DFT results

r2SCAN and r2SCAN+rVV10 predicts that AgNbRb2Se4 (Fddd) has an electronic permittivity of 4.59, an ionic permittivity of 2.48, a refractive index of 2.14, a birefringence of 0.296, a reflectance below the gap of 0.132 and an electronic polarisability of 32.8 Å³ per formula unit.
DFT-r2SCAN gives YAM (Al2O9Y4) an electronic permittivity of 3.46, an ionic permittivity of 9.79, a refractive index of 1.86, a birefringence of 0.030, a reflectance below the gap of 0.090 and an electronic polarisability of 21.7 Å³ per formula unit. In experiments on Al2O9Y4 (phase not stated), the refractive index is 1.76 (sputtered film, visible range).
DFT-HSE06 predicts that FeH8Mg2Na2 (Pbam) has an electronic permittivity of 3.41, a refractive index of 1.85, a birefringence of 0.130, a reflectance below the gap of 0.089 and an electronic polarisability of 13.5 Å³ per formula unit.
r2SCAN+U and HSE06 gives FeO3Y (P63/mmc) an electronic permittivity of 4.43, an ionic permittivity of 16.0, a refractive index of 2.10, a birefringence of 0.006, a reflectance below the gap of 0.127 and an electronic polarisability of 8.03 Å³ per formula unit. In the lab, FeO3Y (Pnma) shows a size of the birefringence of 0.034 (single crystal, n_a - n_b, light along c, wavelengths 1100-1800 nm; later compensator data somewhat smaller, polarization rotation spectrum).